{"formula": "BaIrPtO6", "sg": "P312", "case": "neutral O vacancy, 27-atom cell", "xc": "OFR2", "remark": "doubtful: the moment doesn't fit the electron count, so bands are partly filled on this k-mesh", "computed gap between filled and empty levels [eV]": 0.000}
{"formula": "Pb₅Sn₂Se₇", "sg": "Immm", "xc": "optB88-vdW", "computed gap between filled and empty levels [eV]": 0.031}
{"formula": "PbBi₃Fe₃TiO₁₂", "sg": "P1", "case": "neutral O-site vacancy (VO) (site 12 of 12), 40-atom supercell", "xc": "vdW-DF-cx", "remark": "not the ground state", "computed gap between filled and empty levels [eV]": 0.000}
{"formula": "InAlSe₃", "case": "As incorporated on the Se sublattice (AsSe) (next to 3 Al) in a sheet, 2.78% As-doped", "xc": "HSE06", "computed gap between filled and empty levels [eV]": 0.000}
{"formula": "Pb₃SnS₄", "sg": "Amm2", "case": "neutral Sn on the S site (SnS) (next to 3 Pb and 2 Sn), 24-atom supercell", "xc": "revTPSS", "remark": "doubtful: the moment doesn't fit the electron count, so bands are partly filled on this k-mesh", "computed gap between filled and empty levels [eV]": 0.000}
{"formula": "SnGeSSe₃", "sg": "C2/m", "case": "neutral Sn on the S site (SnS), 24-atom supercell", "xc": "vdW-DF3-opt1", "remark": "doubtful: a label or description may not fit the structure that was computed", "computed gap between filled and empty levels [eV]": 0.000}
{"formula": "VCl3", "sg": "P-31m", "xc": "HSE06+D3(BJ)", "computed gap between filled and empty levels [eV]": 2.523, "largest spin moment on one atom [μB]": 1.834}
{"formula": "sanmartinite (zinc tungstate)", "case": "Si incorporated on the O sublattice (SiO) (3-fold site), on 1 of 16 sublattice sites", "xc": "LDA", "computed gap between filled and empty levels [eV]": 0.979}
{"formula": "Ba₈Sr₄O₁₁N", "sg": "C2", "xc": "r2SCAN", "computed gap between filled and empty levels [eV]": 1.339}
{"formula": "Hg₄SSe₃", "sg": "P3m1", "case": "Sb incorporated on the S sublattice (SbS), on 1 of 4 sublattice sites", "xc": "rSCAN", "computed gap between filled and empty levels [eV]": 0.000}
{"formula": "GeSi₃", "sg": "P-4m2", "case": "neutral Si-site vacancy (VSi) (site 5 of 5), 48-atom supercell", "xc": "HSE06", "computed gap between filled and empty levels [eV]": 0.000}
{"formula": "C40 tungsten disilicide", "case": "Sn incorporated on the Si sublattice (SnSi), 16.7% Sn-doped", "xc": "HSE06", "computed gap between filled and empty levels [eV]": 0.173}
{"formula": "In2GaAs2Sb", "sg": "I-4m2", "xc": "r2SCAN", "computed gap between filled and empty levels [eV]": 0.000}
{"formula": "KAlC2O6", "sg": "R-3", "case": "N substituting for O, 16.7% N", "xc": "PBEsol", "computed gap between filled and empty levels [eV]": 1.140}
{"formula": "CuZn₂P₂O₈", "sg": "P-1", "case": "Mg incorporated on the Zn sublattice (MgZn), on 1 of 4 sublattice sites", "xc": "DD-r2SCANH", "computed gap between filled and empty levels [eV]": 5.696, "net spin moment of the cell [μB]": 2, "largest spin moment on one atom [μB]": 0.812}
{"formula": "LiTaO3", "sg": "Cmcm", "case": "N substituting for O (next to 2 Li and 1 Ta), 1 in 18", "xc": "HSE06@PBE", "computed gap between filled and empty levels [eV]": 2.333, "net spin moment of the cell [μB]": 1, "largest spin moment on one atom [μB]": 0.255}